Computed values

In5GaP6(100) in C2, 6.2 Å thick film by hybrid DFT (HSE06) → mean distance to the nearest neighbour 2.474 Å, distance between the film's outermost nuclei 4.601 Å, shortest distance between two atoms 2.412 Å
KNCO(11-20) in R3m, 12.5 Å thick film by hybrid DFT (HSE06) → mean distance to the nearest neighbour 1.582 Å, distance between the film's outermost nuclei 10.43 Å, shortest distance between two atoms 1.180 Å
Ta7Cr6, (10-11) film, about 8 Å thick, with Co for the outermost Cr by DFT-PBEsol → mean distance to the nearest neighbour 2.478 Å, height between the outermost atoms 7.351 Å, distance from a replaced site to the nearest atom of the rest of the film 2.440 Å
KPtF6(11-20) in R-3, 7.4 Å thick film by DFT (r2SCAN) → mean distance to the nearest neighbour 2.015 Å, distance between the film's outermost nuclei 6.749 Å, shortest distance between two atoms 1.897 Å
YZrP2(10-10) in R-3m, 7.7 Å thick film by DFT (r2SCAN) → mean distance to the nearest neighbour 2.587 Å, distance between the film's outermost nuclei 6.617 Å, shortest distance between two atoms 2.474 Å
VHf3NbC5, slab model of the (010) surface, approximately 9 Å thick, indexed in the ordered unit cell, with W on the outermost Nb sites by DFT-PBEsol → mean distance to the nearest neighbour 2.156 Å, height between the outermost atoms 6.880 Å, distance from a replaced site to the nearest atom of the rest of the film 1.995 Å
Ta5Ru(110) in P4/mmm, 6.8 Å thick film by DFT (r2SCAN) → mean distance to the nearest neighbour 2.727 Å, distance between the film's outermost nuclei 4.599 Å, shortest distance between two atoms 2.586 Å
HgGeSe in P3m1, (11-20) surface, 5.9 Å film by DFT-PBEsol → mean distance to the nearest neighbour 2.656 Å, distance between the film's outermost nuclei 4.753 Å, shortest distance between two atoms 2.492 Å
ScZrN2 in P4/mmm, (110) surface, 6.8 Å film by DFT (r2SCAN) → mean distance to the nearest neighbour 2.220 Å, distance between the film's outermost nuclei 4.598 Å, shortest distance between two atoms 2.155 Å
SrZn2Al5(010) in Immm, 11.0 Å thick film by DFT (r2SCAN) → mean distance to the nearest neighbour 2.644 Å, distance between the film's outermost nuclei 9.993 Å, shortest distance between two atoms 2.483 Å
MgAgCu2(100) in I-4m2, 7.7 Å thick film by DFT (r2SCAN) → mean distance to the nearest neighbour 2.643 Å, distance between the film's outermost nuclei 6.096 Å, shortest distance between two atoms 2.601 Å
HgSn3SbAs in P21/m, (100) surface, 8.7 Å film by DFT (r2SCAN) → mean distance to the nearest neighbour 2.861 Å, distance between the film's outermost nuclei 6.632 Å, shortest distance between two atoms 2.836 Å